Computed values

At the PET-MAD-S 1.6+D3(BJ) (machine-learned potential) level, C5H8Te3 (space group C2/c) (at 4 GPa) shows an atomic volume of 12.0 A^3/atom.

At the r2SCAN+SOC level, tetragonal TcK2FCl5 (space group I4mm) shows an atomic volume of 24.8 A^3/atom.